Relaxed structures from a DFT study of these cases:
- an N vacancy with added 2 H near the interface of Si3N4 on the polar faces of Al0.25Ga0.75N
- an N vacancy near the interface of Si3N4 on the polar faces of Al0.25Ga0.75N

They can include metastable forms and reference structures, such as a clean host or a free molecule. Learned potentials proposed many of the starting structures, and made any amorphous part.

A periodic cell (Al20Ga55H23N145Si50, charge +3), relaxed in r2SCAN:
293
Lattice="11.4786 0 0 -0.4415 11.4701 0 -0.3003 -0.2072 23.7841" pbc="T T T"
H 7.3 10.3 0.029
N 10.213 1.193 0.48
N 0.059 6.625 0.545
N 9.19 4.401 0.687
N 7.008 1.972 0.793
N 3.852 2.708 0.842
N 0.767 3.515 0.846
N 6.106 5.019 0.774
N 10.581 9.673 0.831
N 4.322 11.073 0.784
N 8.322 7.363 0.93
N 5.263 8.035 0.924
N 2.145 8.891 0.852
N 1.655 0.41 0.956
N 3.118 5.797 0.963
N 7.487 10.412 1.015
Ga 8.758 2.491 1.247
Ga 10.158 7.851 1.338
Al 9.268 10.959 1.32
Ga 6.557 0.268 1.429
Ga 3.378 0.887 1.444
Al 0.422 1.671 1.36
Ga 5.707 3.18 1.404
Ga 10.968 4.865 1.406
Ga 1.809 7.043 1.38
Al 0.858 10.18 1.42
Ga 2.596 4.088 1.464
Ga 7.852 5.564 1.452
Al 4.782 6.263 1.459
Ga 3.921 9.323 1.504
Ga 7.005 8.623 1.554
N 9.247 10.928 3.244
N 0.376 1.746 3.281
N 8.81 2.506 3.263
N 10.984 4.838 3.322
N 10.122 7.833 3.305
N 0.879 10.068 3.337
N 6.549 0.196 3.383
N 3.51 0.945 3.394
N 5.682 3.312 3.367
N 2.594 4.046 3.417
N 7.846 5.538 3.381
N 4.845 6.321 3.388
N 1.753 7.105 3.386
N 3.916 9.312 3.436
N 6.97 8.604 3.468
Ga 1.703 0.437 3.915
Ga 10.117 1.232 3.942
Ga 7.018 2.004 3.927
Al 3.06 5.82 3.92
Ga 10.566 9.641 3.929
Ga 3.922 2.744 3.986
Ga 0.823 3.508 3.964
Ga 9.222 4.277 3.952
Al 6.108 5.046 3.976
Ga -0.013 6.6 3.993
Ga 8.352 7.333 3.979
Al 5.237 8.07 4.019
Al 2.155 8.848 4
Ga 7.476 10.425 3.971
Ga 4.364 11.136 4.034
N 1.714 0.45 5.905
N 10.119 1.215 5.908
N 7.01 1.947 5.912
N 3.917 2.739 5.94
N 0.794 3.533 5.933
N 9.274 4.289 5.917
N 6.13 5.031 5.873
N 3.017 5.835 5.862
N 8.358 7.35 5.933
N 5.215 8.121 5.913
N 2.182 8.844 5.918
N 10.556 9.641 5.897
N 7.445 10.444 5.94
N -0.011 6.549 5.961
N 4.39 11.122 5.998
Al 6.568 0.205 6.523
Ga 8.782 2.486 6.504
Ga 5.69 3.244 6.523
Ga 2.59 4.037 6.507
Al 11.005 4.791 6.518
Ga 7.897 5.545 6.49
Ga 4.795 6.306 6.501
Al 1.741 7.085 6.489
Ga 10.137 7.864 6.521
Ga 7.001 8.634 6.501
Al 3.913 9.361 6.516
Ga 0.849 10.139 6.542
Ga 9.234 10.906 6.537
Ga 3.473 0.954 6.555
Ga 0.406 1.726 6.551
N 6.56 0.205 8.444
N 11.018 4.783 8.437
N 1.744 7.086 8.405
N 3.942 9.324 8.424
N 3.442 0.988 8.541
N 0.441 1.687 8.544
N 8.781 2.487 8.464
N 5.653 3.27 8.501
N 2.634 3.991 8.488
N 7.854 5.544 8.451
N 4.849 6.301 8.48
N 10.132 7.9 8.495
N 6.974 8.611 8.482
N 9.239 10.901 8.515
N 0.857 10.183 8.551
Ga 9.225 4.29 9.007
Al 6.127 5.016 9.027
Ga -0.022 6.59 9.009
Ga 8.351 7.343 8.99
Al 5.234 8.074 8.998
Ga 4.335 11.131 9.049
Ga 10.114 1.226 9.104
Ga 7.003 1.988 9.08
Al 3.921 2.744 9.088
Ga 0.869 3.498 9.113
Ga 3.049 5.791 9.057
Ga 2.175 8.859 9.086
Ga 7.453 10.412 9.066
Al 1.74 0.447 9.168
Ga 10.574 9.677 9.18
N 6.153 4.992 10.939
N 5.226 8.069 10.91
N 3.921 2.755 11.013
N 9.225 4.299 10.95
N 2.992 5.822 11.03
N -0.001 6.636 10.988
N 8.39 7.36 10.959
N 4.292 11.043 11.014
N 1.717 0.442 11.13
N 10.093 1.281 11.063
N 7.062 1.97 11.069
N 0.844 3.48 11.137
N 2.201 8.808 11.088
N 7.456 10.399 11.062
N 10.561 9.72 11.312
Ga 6.998 8.582 11.416
Ga 10.996 4.828 11.501
Ga 7.888 5.578 11.52
Ga 4.808 6.253 11.522
Ga 6.492 0.166 11.594
Al 8.806 2.562 11.567
Ga 5.696 3.218 11.619
Al 1.72 7.073 11.567
Ga 10.13 7.876 11.613
Al 3.953 9.27 11.576
Ga 3.518 0.962 11.681
Al 0.369 1.698 11.666
Ga 2.622 4.034 11.764
Ga 9.14 11.04 11.778
Ga 0.96 10.114 11.863
H 0.232 1.513 13.243
H 3.907 1.164 13.317
N 6.116 -0.018 13.428
N 8.957 2.963 13.373
N 10.81 5.209 13.444
N 5.033 6.092 13.438
N 6.991 8.245 13.415
N 8.127 5.793 13.472
N 1.527 7.028 13.571
N 4.091 8.708 13.564
N 5.549 3.158 13.697
N 2.909 4.374 13.668
N 9.015 0.029 13.832
H 2.001 6.109 13.771
H 7.004 9.191 13.793
N 1.492 9.712 13.831
H -0.013 4.531 13.918
Si 9.175 4.552 13.934
H 4.331 9.645 13.944
H 6.516 3.381 13.958
Si 8.425 7.348 14.038
Si -0.238 6.808 14.116
Si 5.42 7.567 14.086
Si 4.553 4.639 14.215
H 0.436 2.644 14.277
Si 5.483 1.326 14.382
Si 2.455 8.381 14.367
H 9.315 11.025 14.398
Si 6.954 11.312 14.54
Si 8.827 1.771 14.583
N 0.538 3.402 14.971
N 7.22 1.468 15.128
Si 2.168 3.877 15.136
Si 0.881 10.57 15.125
N 1.523 0.776 15.349
N 10.664 10.621 15.545
N 9.217 4.331 15.595
N 8.531 7.947 15.649
N 3.373 2.718 15.668
N 4.631 0.428 15.751
N 10.096 1.838 15.77
N -0.382 6.825 15.838
N 5.73 7.666 15.758
N 6.599 10.186 15.75
N 4.707 4.83 15.932
Si 10.623 3.45 16.039
N 2.847 8.03 16.007
Si -0.109 0.792 16.138
Si 3.009 1.16 16.14
H 9.039 5.098 16.233
N 1.95 5.264 16.223
Si 7.063 8.628 16.317
Si 4.535 3.332 16.831
Si 9.833 7.618 16.775
Si 4.404 7.921 16.785
N 1.297 9.996 16.75
Si 5.262 10.871 16.787
H 6.422 2.065 16.912
Si 0.509 5.739 17.023
Si 3.446 5.389 17.056
Si -0.349 10.204 17.182
N 4.261 9.565 17.387
N 11.087 4.217 17.46
Si 2.523 9.162 17.49
N 5.682 2.346 17.562
H 6.828 6.04 17.675
N 2.576 1.358 17.773
N 10.309 8.925 17.809
N -0.132 0.322 17.859
N 9.403 6.438 17.912
N 6.85 0.115 18.014
N 3.476 3.991 18.025
N 4.072 6.689 17.951
N 7.118 8.771 18.005
H 2.047 0.614 18.204
N 0.612 6.759 18.421
H 8.716 2.149 18.61
Si 7.935 5.986 18.646
Si 7.382 10.375 18.747
Si 2.676 2.723 18.8
Si 10.073 3.883 18.923
Si 5.9 1.279 19.012
N 9.665 2.208 18.968
N 8.372 4.429 19.19
Si 10.576 6.513 19.224
N 2.115 8.844 19.198
Si 10.377 0.69 19.295
N 8.99 10.68 19.357
Si 10.112 9.3 19.527
Si 6.517 8.123 19.59
Si 4.291 6.268 19.693
N 4.983 -0.078 19.801
N 1.313 3.023 19.83
Si 1.613 7.263 19.807
N 3.852 2.283 19.945
N 10.951 4.982 19.921
N 5.434 4.894 20.004
N 2.573 5.853 20.114
N 7.513 6.855 20.093
N 4.905 7.92 20.116
N 6.423 2.474 20.216
N 9.902 7.763 20.164
N 6.653 9.753 20.171
Si 7.128 4.042 20.301
N 2.152 0.318 20.358
Si 1.141 4.647 20.483
N -0.02 9.888 20.462
Si 1.728 10.064 20.454
Si 4.912 3.362 20.613
Si 3.787 0.731 20.655
Si 4.789 9.735 20.667
Si 1.139 1.59 20.923
N 11 0.929 21.002
H -0.376 10.707 20.976
Si 8.708 7.361 21.334
N 0.712 7.36 21.405
H 0.175 8.227 21.374
N 3.148 9.875 21.534
Si 7.271 10.094 21.781
N 8.378 0.28 22.016
N 7.361 4.319 22.034
N 0.787 4.823 22.187
N 9.562 6.022 22.215
N 8.218 8.742 22.167
N 4.087 0.938 22.329
N 4.519 3.64 22.263
N 5.54 10.143 22.26
H 7.574 0.825 22.353
Si 9.816 1.251 22.392
N 1.683 2.291 22.401
N 10.123 3.03 22.38
H 5.481 6.132 22.394
Si -0.149 6.235 22.513
Si 8.971 4.396 22.697
Si 5.776 4.744 22.806
Si 4.064 10.826 22.823
Si 3.438 2.407 22.908
Si 0.384 3.344 22.908
H 1.922 8.666 23.615
H 10.235 9.445 23.59
H 7.961 7.309 23.703
H 4.993 7.885 23.687

A periodic cell (Al20Ga55H23N145Si50, charge +2, net moment 1 μB), relaxed in r2SCAN:
293
Lattice="11.4786 0 0 -0.4415 11.4701 0 -0.3003 -0.2072 23.7841" pbc="T T T"
H 7.27 10.314 0.02
N 10.195 1.196 0.475
N 0.04 6.627 0.541
N 9.173 4.404 0.683
N 6.989 1.977 0.785
N 3.833 2.711 0.837
N 0.749 3.518 0.841
N 6.089 5.023 0.77
N 2.122 8.895 0.844
N 10.56 9.677 0.823
N 4.305 11.074 0.777
N 1.634 0.414 0.946
N 3.098 5.801 0.947
N 8.302 7.367 0.922
N 5.241 8.039 0.915
N 7.466 10.418 1.005
Ga 8.738 2.495 1.247
Ga 10.137 7.855 1.335
Al 9.247 10.963 1.315
Ga 6.537 0.275 1.427
Ga 3.357 0.889 1.44
Al 0.403 1.675 1.359
Ga 5.687 3.185 1.402
Ga 10.95 4.868 1.405
Ga 7.834 5.569 1.45
Ga 1.79 7.046 1.378
Al 0.837 10.185 1.416
Ga 2.578 4.094 1.461
Al 4.759 6.266 1.453
Ga 6.984 8.629 1.546
Ga 3.898 9.326 1.499
N 9.223 10.936 3.235
N 0.354 1.753 3.277
N 8.787 2.514 3.258
N 10.961 4.844 3.317
N 10.098 7.841 3.297
N 0.856 10.075 3.329
N 6.523 0.204 3.375
N 3.485 0.952 3.388
N 5.657 3.319 3.361
N 2.57 4.055 3.41
N 7.822 5.545 3.375
N 4.818 6.327 3.378
N 1.73 7.111 3.377
N 3.89 9.319 3.426
N 6.944 8.612 3.457
Ga 1.678 0.442 3.92
Ga 10.094 1.239 3.942
Ga 6.993 2.012 3.927
Al 3.034 5.829 3.926
Ga 10.543 9.648 3.929
Ga 3.897 2.752 3.985
Ga 0.799 3.516 3.969
Ga 9.2 4.285 3.954
Al 6.082 5.055 3.973
Ga -0.037 6.608 3.993
Ga 8.328 7.341 3.977
Al 5.21 8.077 4.012
Al 2.129 8.854 4
Ga 7.453 10.433 3.967
Ga 4.338 11.142 4.031
N 1.684 0.458 5.902
N 10.093 1.225 5.903
N 6.983 1.958 5.904
N 3.886 2.75 5.934
N 0.767 3.545 5.932
N 9.25 4.301 5.914
N 6.1 5.042 5.865
N 2.986 5.847 5.859
N 8.33 7.36 5.922
N 5.182 8.131 5.897
N 2.151 8.852 5.911
N 10.53 9.651 5.888
N 7.419 10.457 5.927
N -0.038 6.56 5.951
N 4.361 11.13 5.989
Al 6.539 0.215 6.521
Ga 8.756 2.496 6.504
Ga 5.661 3.255 6.522
Ga 2.563 4.052 6.518
Al 10.981 4.809 6.528
Ga 7.867 5.556 6.489
Ga 4.763 6.32 6.505
Al 1.708 7.096 6.503
Ga 10.11 7.875 6.527
Ga 6.967 8.646 6.491
Al 3.881 9.368 6.517
Ga 9.209 10.914 6.543
Ga 3.444 0.963 6.557
Ga 0.38 1.738 6.557
Ga 0.82 10.146 6.556
N 6.526 0.22 8.433
N 10.992 4.809 8.442
N 7.82 5.551 8.442
N 1.704 7.097 8.409
N 6.93 8.631 8.447
N 3.906 9.332 8.415
N 3.409 1.001 8.533
N 0.412 1.704 8.543
N 8.753 2.5 8.457
N 5.621 3.28 8.492
N 2.605 4.009 8.49
N 4.814 6.315 8.473
N 10.097 7.917 8.482
N 9.213 10.912 8.511
N 0.826 10.192 8.552
Ga 9.202 4.304 8.998
Al 6.088 5.029 9.02
Ga 8.307 7.372 8.977
Al 5.203 8.09 9.005
Ga 4.298 11.137 9.046
Ga 10.084 1.237 9.104
Ga 6.973 1.999 9.077
Al 3.888 2.755 9.09
Ga 0.84 3.519 9.124
Ga 3.012 5.816 9.082
Ga -0.063 6.627 9.063
Ga 2.142 8.863 9.113
Ga 7.419 10.417 9.059
Al 1.708 0.456 9.174
Ga 10.544 9.679 9.21
N 9.204 4.314 10.947
N 6.119 4.996 10.934
N 8.312 7.386 10.902
N 5.181 8.084 10.901
N 3.892 2.765 11.004
N 2.965 5.845 11.043
N -0.064 6.69 11.027
N 7.42 10.421 11.028
N 4.25 11.053 11
N 1.684 0.46 11.128
N 10.063 1.307 11.059
N 7.035 1.982 11.062
N 0.814 3.505 11.141
N 2.168 8.813 11.094
N 10.537 9.742 11.299
Ga 7.867 5.609 11.408
Ga 10.977 4.876 11.503
Ga 4.782 6.274 11.547
Ga 6.936 8.62 11.498
Ga 6.455 0.169 11.57
Al 8.774 2.581 11.569
Ga 5.661 3.222 11.615
Al 3.915 9.275 11.592
Ga 3.484 0.974 11.682
Al 0.342 1.718 11.662
Al 1.676 7.08 11.675
Ga 9.109 11.044 11.742
Ga 2.599 4.063 11.777
Ga 10.017 7.93 11.763
Ga 0.941 10.118 11.879
H 0.196 1.534 13.24
H 3.87 1.177 13.317
N 6.055 -0.028 13.396
N 8.904 2.991 13.385
N 10.774 5.232 13.447
N 6.913 8.323 13.41
N 8.112 5.861 13.504
N 5.116 6.081 13.464
N 1.518 7.086 13.572
N 4.066 8.691 13.566
N 5.55 3.147 13.692
N 2.95 4.295 13.653
Si 8.464 7.651 13.72
N 8.984 0.041 13.789
H 7.134 5.7 13.793
N 1.559 9.791 13.832
H 6.528 3.323 13.943
H -0.056 4.527 13.886
Si 9.192 4.571 13.949
H 4.295 9.633 13.935
Si 5.473 7.635 14.048
Si -0.074 6.807 14.144
Si 4.55 4.636 14.206
H 0.427 2.654 14.272
Si 2.428 8.343 14.336
H 9.301 11.05 14.326
Si 5.463 1.312 14.372
Si 6.911 11.239 14.463
Si 8.778 1.755 14.566
N 0.528 3.412 14.967
N 7.186 1.419 15.092
Si 2.167 3.893 15.111
Si 0.895 10.584 15.119
N 1.479 0.793 15.37
H 9.131 9.129 15.393
N 9.199 4.342 15.609
N 8.671 8.205 15.573
N 10.656 10.59 15.558
N 3.351 2.717 15.688
N 4.608 0.428 15.759
N 10.064 1.832 15.751
N 5.769 7.642 15.76
N 6.579 10.22 15.768
N 4.716 4.813 15.932
N -0.339 6.772 15.88
Si 10.611 3.443 16.028
N 2.856 8.036 16.014
Si -0.145 0.785 16.131
Si 2.984 1.162 16.147
H 9.092 5.127 16.241
N 1.961 5.239 16.247
Si 7.033 8.674 16.288
Si 4.528 3.317 16.828
Si 9.925 7.599 16.793
Si 4.42 7.911 16.768
N 1.326 10.026 16.755
Si 5.254 10.886 16.787
H 6.409 2.043 16.903
Si 0.528 5.703 17.041
Si 3.461 5.38 17.053
Si -0.308 10.214 17.204
N 4.284 9.557 17.397
N 11.07 4.189 17.467
Si 2.544 9.152 17.468
N 5.684 2.338 17.563
H 6.806 6.035 17.669
N 2.572 1.354 17.787
N 10.357 8.921 17.82
N -0.146 0.327 17.86
N 9.376 6.447 17.893
N 4.088 6.682 17.948
N 6.859 0.123 18.026
N 3.494 3.989 18.04
N 7.135 8.769 17.985
H 2.059 0.608 18.231
N 0.601 6.73 18.444
H 8.707 2.127 18.565
Si 7.914 5.985 18.636
Si 7.384 10.371 18.74
Si 2.671 2.728 18.798
Si 10.054 3.865 18.919
Si 5.909 1.278 19.012
N 9.634 2.193 18.977
N 8.357 4.43 19.181
Si 10.559 6.493 19.224
N 2.106 8.838 19.188
Si 10.364 0.683 19.297
N 8.991 10.664 19.358
Si 10.117 9.292 19.531
Si 6.508 8.124 19.57
Si 4.285 6.267 19.683
N 4.977 -0.071 19.8
N 1.299 3.023 19.825
Si 1.605 7.26 19.809
N 10.923 4.964 19.925
N 3.826 2.291 19.965
N 5.429 4.896 20.011
N 2.568 5.853 20.118
N 7.501 6.856 20.082
N 4.9 7.922 20.111
N 6.409 2.476 20.22
N 9.893 7.752 20.157
N 6.646 9.75 20.16
Si 7.113 4.046 20.297
N 2.143 0.313 20.358
Si 1.726 10.058 20.446
Si 1.127 4.644 20.479
N -0.023 9.881 20.472
Si 4.899 3.363 20.614
Si 3.777 0.734 20.652
Si 4.783 9.736 20.657
Si 1.13 1.59 20.917
N 10.991 0.928 21
H -0.378 10.701 20.985
Si 8.695 7.358 21.326
N 0.703 7.359 21.413
H 0.17 8.228 21.381
N 3.143 9.872 21.527
Si 7.263 10.091 21.771
N 8.369 0.278 22.006
N 7.349 4.322 22.031
N 0.77 4.823 22.183
N 9.548 6.022 22.212
N 8.211 8.741 22.158
H 7.563 0.823 22.338
N 4.075 0.937 22.327
N 4.509 3.642 22.265
N 5.534 10.145 22.252
Si 9.804 1.252 22.389
N 1.67 2.292 22.397
N 10.108 3.03 22.376
H 5.47 6.136 22.39
Si -0.163 6.236 22.513
Si 8.957 4.397 22.695
Si 5.763 4.748 22.803
Si 4.055 10.825 22.816
Si 3.425 2.408 22.904
Si 0.37 3.343 22.904
H 1.898 8.669 23.607
H 10.213 9.448 23.583
H 7.942 7.312 23.695
H 4.969 7.888 23.678

A periodic cell (Al20Ga55H23N145Si50, charge +2, net moment 1 μB), relaxed in r2SCAN:
293
Lattice="11.4786 0 0 -0.4415 11.4701 0 -0.3003 -0.2072 23.7841" pbc="T T T"
H 7.279 10.315 0.017
N 10.197 1.198 0.475
N 0.041 6.629 0.541
N 9.174 4.407 0.681
N 6.992 1.978 0.784
N 3.835 2.712 0.837
N 0.75 3.519 0.842
N 6.091 5.024 0.77
N 2.125 8.896 0.845
N 10.563 9.679 0.824
N 4.308 11.074 0.776
N 1.636 0.415 0.945
N 3.1 5.802 0.946
N 8.305 7.369 0.921
N 5.244 8.039 0.916
N 7.47 10.418 1.003
Ga 8.74 2.497 1.249
Ga 10.139 7.858 1.337
Al 9.25 10.964 1.317
Ga 6.54 0.275 1.427
Ga 3.36 0.89 1.44
Al 0.406 1.675 1.361
Ga 5.69 3.185 1.403
Ga 10.951 4.869 1.406
Ga 1.793 7.047 1.379
Al 0.84 10.186 1.417
Ga 2.58 4.095 1.462
Ga 7.836 5.571 1.451
Al 4.762 6.267 1.455
Ga 6.987 8.63 1.546
Ga 3.901 9.327 1.5
N 9.227 10.936 3.236
N 0.357 1.753 3.278
N 8.791 2.514 3.259
N 10.964 4.845 3.318
N 10.102 7.841 3.298
N 0.859 10.076 3.33
N 6.528 0.204 3.375
N 3.489 0.952 3.388
N 5.661 3.319 3.361
N 2.574 4.055 3.411
N 7.826 5.545 3.376
N 4.822 6.326 3.379
N 1.733 7.111 3.377
N 3.894 9.319 3.427
N 6.949 8.612 3.456
Ga 1.682 0.442 3.922
Ga 10.097 1.238 3.945
Ga 6.997 2.012 3.929
Al 3.038 5.829 3.927
Ga 10.546 9.649 3.932
Ga 3.901 2.752 3.986
Ga 0.802 3.516 3.97
Ga 9.203 4.286 3.957
Al 6.087 5.055 3.975
Ga -0.033 6.608 3.995
Ga 8.332 7.342 3.979
Al 5.215 8.078 4.014
Al 2.133 8.855 4.002
Ga 7.457 10.433 3.97
Ga 4.343 11.142 4.033
N 1.689 0.457 5.904
N 10.096 1.223 5.905
N 6.988 1.957 5.906
N 3.892 2.749 5.934
N 0.771 3.544 5.933
N 9.254 4.3 5.917
N 6.106 5.041 5.867
N 2.991 5.846 5.86
N 8.335 7.359 5.923
N 5.189 8.13 5.898
N 2.156 8.852 5.913
N 10.534 9.65 5.89
N 7.424 10.456 5.93
N -0.034 6.559 5.953
N 4.366 11.13 5.99
Al 6.546 0.213 6.524
Ga 8.761 2.495 6.508
Ga 5.667 3.254 6.524
Ga 2.568 4.05 6.517
Al 10.985 4.808 6.531
Ga 7.873 5.557 6.495
Ga 4.77 6.319 6.506
Al 1.713 7.095 6.503
Ga 10.115 7.874 6.531
Ga 6.974 8.645 6.497
Al 3.888 9.367 6.518
Ga 9.213 10.912 6.549
Ga 3.449 0.962 6.558
Ga 0.383 1.737 6.559
Ga 0.822 10.145 6.558
N 6.533 0.217 8.436
N 10.997 4.807 8.445
N 7.828 5.555 8.449
N 1.71 7.096 8.41
N 3.914 9.331 8.415
N 3.413 1 8.532
N 0.415 1.702 8.544
N 8.758 2.497 8.461
N 5.627 3.278 8.493
N 2.611 4.006 8.488
N 4.823 6.314 8.473
N 10.104 7.915 8.485
N 6.941 8.628 8.453
N 9.218 10.908 8.518
N 0.828 10.191 8.554
Ga 9.206 4.302 9.003
Al 6.096 5.028 9.023
Ga 8.319 7.374 8.996
Al 5.213 8.088 9.008
Ga 4.305 11.137 9.047
Ga 10.088 1.233 9.112
Ga 6.979 1.996 9.081
Al 3.894 2.753 9.091
Ga 0.846 3.516 9.122
Ga 3.021 5.812 9.076
Ga -0.057 6.626 9.065
Ga 2.148 8.865 9.107
Ga 7.425 10.414 9.07
Al 1.713 0.455 9.175
Ga 10.547 9.673 9.223
N 6.128 4.995 10.934
N 8.334 7.392 10.923
N 5.191 8.083 10.902
N 3.897 2.764 11.004
N 9.207 4.31 10.952
N 2.976 5.839 11.035
N -0.05 6.68 11.03
N 7.427 10.416 11.038
N 4.256 11.054 10.998
N 1.687 0.457 11.124
N 10.066 1.301 11.068
N 7.039 1.98 11.066
N 0.821 3.5 11.141
N 2.174 8.817 11.087
N 10.537 9.733 11.314
Ga 7.873 5.616 11.427
Ga 10.982 4.866 11.488
Ga 4.792 6.272 11.542
Ga 6.948 8.613 11.518
Ga 6.461 0.165 11.575
Al 8.778 2.578 11.573
Ga 5.666 3.221 11.614
Al 1.697 7.08 11.649
Al 3.922 9.277 11.581
Ga 3.486 0.971 11.69
Al 0.347 1.714 11.663
Ga 2.606 4.06 11.772
Ga 10.022 7.925 11.819
Ga 9.113 11.039 11.763
Ga 0.938 10.119 11.874
H 0.208 1.542 13.245
H 3.847 1.163 13.309
N 6.063 -0.032 13.401
N 8.907 2.984 13.395
N 10.766 5.238 13.448
N 6.888 8.325 13.42
N 8.088 5.844 13.475
N 5.1 6.08 13.46
N 1.539 7.09 13.554
N 4.055 8.704 13.555
N 5.554 3.142 13.7
N 2.948 4.292 13.653
N 8.995 0.021 13.803
H 7.115 5.678 13.774
Si 8.415 7.658 13.85
N 1.537 9.797 13.831
H 6.532 3.326 13.945
H -0.059 4.546 13.903
Si 9.172 4.575 13.936
H 4.303 9.643 13.92
Si -0.095 6.847 13.983
Si 5.449 7.635 14.05
Si 4.549 4.635 14.207
H 0.422 2.667 14.261
Si 2.43 8.367 14.316
Si 5.497 1.308 14.385
H 9.294 11.005 14.357
Si 6.921 11.206 14.47
Si 8.79 1.731 14.562
N 0.526 3.422 14.96
N 7.2 1.402 15.099
Si 2.169 3.888 15.107
Si 0.881 10.604 15.117
N 1.498 0.808 15.374
N 10.654 10.638 15.543
N 9.234 4.397 15.6
N 8.543 7.968 15.6
N 3.355 2.726 15.694
N 4.62 0.436 15.759
N 10.064 1.849 15.756
N 5.703 7.653 15.755
N 6.574 10.191 15.769
N 4.714 4.819 15.934
N -0.253 6.919 15.883
Si 10.607 3.453 16.015
N 2.803 8.044 16.013
Si -0.132 0.81 16.131
Si 3.001 1.168 16.146
H 0.515 7.59 16.061
H 9.073 5.164 16.243
N 1.953 5.235 16.255
Si 7.047 8.619 16.259
Si 4.533 3.322 16.83
Si 9.772 7.662 16.77
Si 4.381 7.922 16.763
N 1.277 10.006 16.752
Si 5.261 10.872 16.777
H 6.409 2.041 16.9
Si 3.464 5.38 17.056
Si 0.545 5.634 17.109
Si -0.363 10.23 17.177
N 4.252 9.569 17.389
N 11.066 4.181 17.468
Si 2.521 9.177 17.475
N 5.689 2.344 17.562
H 6.819 6.033 17.651
N 2.58 1.352 17.789
N 10.318 8.931 17.807
N -0.156 0.34 17.86
N 9.399 6.438 17.88
N 4.063 6.691 17.948
N 6.855 0.119 18.019
N 3.494 3.99 18.044
N 7.125 8.761 17.975
H 2.042 0.613 18.218
N 0.615 6.735 18.435
H 8.704 2.135 18.573
Si 7.924 5.989 18.622
Si 7.38 10.362 18.724
Si 2.673 2.726 18.801
Si 10.044 3.868 18.94
Si 5.913 1.275 19.008
N 9.629 2.199 18.989
N 8.358 4.435 19.18
Si 10.562 6.509 19.211
N 2.096 8.844 19.193
Si 10.359 0.687 19.299
N 8.983 10.67 19.358
Si 10.109 9.301 19.527
Si 6.508 8.124 19.556
Si 4.283 6.272 19.682
N 4.978 -0.067 19.8
N 1.295 3.026 19.821
Si 1.611 7.266 19.82
N 10.932 4.978 19.915
N 3.82 2.295 19.974
N 5.426 4.899 20.007
N 2.567 5.854 20.125
N 7.505 6.856 20.069
N 9.894 7.758 20.148
N 4.9 7.922 20.107
N 6.409 2.481 20.215
N 6.644 9.749 20.152
Si 7.109 4.054 20.294
N 2.141 0.317 20.36
Si 1.13 4.646 20.485
N -0.03 9.886 20.47
Si 1.72 10.064 20.45
Si 4.899 3.365 20.614
Si 3.778 0.735 20.654
Si 4.785 9.737 20.653
Si 1.128 1.593 20.918
N 10.989 0.931 21.001
H -0.385 10.707 20.982
Si 8.695 7.359 21.319
N 0.701 7.363 21.412
H 0.167 8.232 21.379
N 3.143 9.875 21.525
Si 7.263 10.091 21.763
N 8.369 0.278 22.007
N 7.349 4.327 22.028
N 0.768 4.825 22.184
N 9.549 6.024 22.206
N 8.212 8.741 22.15
N 5.535 10.145 22.247
H 7.564 0.818 22.349
N 4.076 0.938 22.329
N 4.511 3.644 22.265
Si 9.803 1.253 22.39
N 1.671 2.297 22.395
N 10.108 3.033 22.374
H 5.47 6.137 22.39
Si -0.165 6.239 22.514
Si 8.957 4.399 22.694
Si 5.764 4.75 22.805
Si 4.057 10.825 22.815
Si 3.428 2.409 22.904
Si 0.369 3.345 22.906
H 1.902 8.67 23.608
H 10.216 9.45 23.583
H 7.946 7.312 23.694
H 4.971 7.888 23.679
